DFT results

## Al<sub>4</sub>AuPdY<sub>2</sub> (Amm2), neutral Y on the Pd site, supercell size: 32 atoms, reference: pure elements
DFT-HSE06 results
remark: doubtful: it includes the strain energy of another functional's geometry
ΔE<sub>f</sub>: 4.7 eV

## InCs<sub>2</sub>Cl<sub>5</sub> (I4mm), neutral Cl vacancy (5-fold site), supercell size: 32 atoms, reference: pure elements
DFT-PBEsol results
ΔE<sub>f</sub>: 2.7 eV

## Ga<sub>2</sub>NiBa (Cmcm), Cu incorporated on the Ni sublattice, 1/8 substitution
BEEF-vdW results
density of electronic states g(E) within roughly 0.4 eV on either side of the Fermi level: 0.566 states/eV per atom

## Pd<sub>6</sub>ZrSb (P4/mmm)
DFT-PBEsol results
average volume per atom: 16 Å³ per atom

## H<sub>2</sub>MnP<sub>2</sub>O<sub>7</sub> (C2/c), As incorporated on the P sublattice, 1/8 substitution
r2SCAN+rVV10 results
remark: doubtful: it includes the strain energy of another functional's geometry
substitutional energy: 4.0 eV

## In8P5Sb3 (Cm), neutral Sb-on-P antisite (site 1 of 5), 32-atom cell
PBE0 results
computed maximum bandgap in the neighbourhood of the Fermi energy: 0.645 eV
computed energy gap between occupied and unoccupied states: 0.645 eV

## Nb<sub>8</sub>Ta (I4/mmm)
DFT (LDA) results
computed E<sub>gap</sub>: 0.0 eV

## AuAg4Al (Cmmm), (010) surface, 18.8 Å film
DFT-HSE06 results
remark: doubtful: the k-mesh, or the interpolation on it, may be too coarse
work function φ: 4.2 eV

## AlB2-type MgB2 (P6/mmm), Ni substituting for Mg, 1 in 8
DFT (LDA) results
density of electronic states g(E) within roughly 0.4 eV on either side of the Fermi level: 0.240 states/eV per atom

## MgO, Nb incorporated on the Mg sublattice, x_Nb = 6.25%
DFT-HSE06 results
cell parameter a: 4.236 angstrom
average distance from the impurity site to the 6 nearest atoms: 2.216 angstrom
relative variation of the volume per atom: 2.518 %

## TaNb2MoC2 (P3m1), B substituting for C (next to 6 Nb), 1 in 8
HISS results
density of electronic states g(E) within roughly 0.4 eV on either side of the Fermi level: 0.243 states/eV per atom

## AlAu<sub>2</sub>Ca (Cmcm)
DFT (LDA) results
density of electronic states g(E) within roughly 0.4 eV on either side of the Fermi level: 0.385 states/eV per atom

## InZr<sub>4</sub>N<sub>3</sub> (P6<sub>3</sub>/mmc), neutral N vacancy (site 1 of 2), 48-site supercell
DFT-r2SCAN results
mean outward displacement of first-shell atoms from the defect site: 0.049 angstrom
displacement d<sub>max</sub> of the most displaced host atom: 0.063 angstrom

## LuSBr (Pmmn), Cl incorporated on the S sublattice, 1/8 substitution
HSE06+D3(BJ) results
computed maximum bandgap in the neighbourhood of the Fermi energy: 3.643 eV
computed energy gap between occupied and unoccupied states: 0.000 eV

## In3GaAl2As6 (Cm), Ge substituting for In (site 2 of 3), 1 in 9
r2SCAN+SOC results
remark: doubtful: it includes the strain energy of another functional's geometry
substitutional energy: 1.5 eV

## ZrHf<sub>4</sub>S<sub>9</sub>Te (P3m1), neutral S vacancy (site 8 of 9), supercell size: 45 atoms, reference: pure elements
r2SCAN+D3(BJ) results
ΔE<sub>f</sub>: 4.0 eV

## Pd3Au4Cu (C2/m), (010) surface, 4.0 Å film
DFT-PBEsol results
density of electronic states g(E) within roughly 0.2 eV on either side of the Fermi level: 0.851 states/eV per atom

## Al<sub>2</sub>Pd (Fm-3m)
OFR2 results
remark: doubtful
density of electronic states g(E) within roughly 0.4 eV on either side of the Fermi level: 0.351 states/eV per atom

## (10-10) W<sub>3</sub>V<sub>3</sub>Ge<sub>2</sub> surface (R32), 3.9 Å thin film
DFT-r2SCAN results
surface energy per unit area: 2.6 J m-2

## YScZnIn (F-43m), (110) surface, 7.5 Å film
DFT (LDA) results
work function φ: 4.0 eV

## (010) HgCd<sub>4</sub>S<sub>4</sub>Se surface (Imm2), 8.3 Å thin film
DFT-PBEsol results
IP: 5.6 eV

## TiCdNa<sub>2</sub>O<sub>4</sub> (I-4), N incorporated on the O sublattice, 1/16 substitution
DFT-HSE06 results
computed maximum bandgap in the neighbourhood of the Fermi energy: 2.434 eV
computed energy gap between occupied and unoccupied states: 2.434 eV
M<sub>tot</sub> per cell: 1 Bohr magnetons
maximum site-projected spin moment: 0.689 Bohr magnetons

## (010) HgCu<sub>2</sub>GeS<sub>3</sub>Te surface (Cm), 4.0 Å thin film
optB88-vdW results
electron affinity (EA): 4.6 eV

## HgCd<sub>2</sub>Se<sub>3</sub> (P2<sub>1</sub>), neutral Se vacancy (site 2 of 3), 24-site supercell
DFT-r2SCAN results
computed maximum bandgap in the neighbourhood of the Fermi energy: 1.143 eV
computed energy gap between occupied and unoccupied states: 1.143 eV

## Al<sub>5</sub>GaAs<sub>5</sub>Sb (P3m1), neutral Al on the Ga site, 48-site supercell
DFT-HSE06 results
computed maximum bandgap in the neighbourhood of the Fermi energy: 1.101 eV
computed energy gap between occupied and unoccupied states: 1.101 eV

## Al<sub>2</sub>CaBa<sub>2</sub>P<sub>4</sub> (P-1), Lu incorporated on the Ca sublattice, 1/4 substitution
DFT-HSE06 results
substitutional energy: -0.2 eV

## GaIn<sub>2</sub>P<sub>2</sub>As (Cm), neutral As on the In site (next to 1 As and 3 P), supercell size: 36 atoms, reference: pure elements
AM05 results
remark: doubtful: it includes the strain energy of another functional's geometry
ΔE<sub>f</sub>: 1.8 eV

## InZnPd<sub>4</sub>Sc<sub>2</sub> (R-3m)
DFT-PBEsol results
elastic constant C<sub>33</sub>: 224.3 GPa
elastic constant C<sub>44</sub>: 30.35 GPa
Poisson's ratio (Voigt–Reuss–Hill average): 0.383
longitudinal sound velocity v<sub>l</sub> (polycrystalline): 4.559 km s⁻¹
polycrystalline transverse sound velocity: 1.985 km s⁻¹
Debye temperature from elastic wave velocities: 263.5 K

## PtCo<sub>2</sub>Fe<sub>9</sub> (P4/mmm), neutral Fe vacancy (next to 4 Co and 10 Fe), 24-site supercell
DFT-r2SCAN results
density of electronic states g(E) within roughly 0.4 eV on either side of the Fermi level: 0.521 states/eV per atom
spin polarisation in the vicinity of the Fermi level: -51.19 %
M<sub>tot</sub> per cell: 56.13 Bohr magnetons
maximum site-projected spin moment: 3.049 Bohr magnetons

## Co<sub>6</sub>Fe<sub>2</sub>Mn<sub>3</sub>Ge (Imm2)
DFT-r2SCAN results
average volume per atom: 12 Å³ per atom

## FrAsH (C2/m), (010) surface, 8.6 Å film
HSEsol results
electron affinity (EA): 2.5 eV

## SrCu, (11-20) film, about 8 Å thick, with Ag for the outermost Cu
HSEsol results
computed E<sub>gap</sub>: 0.0 eV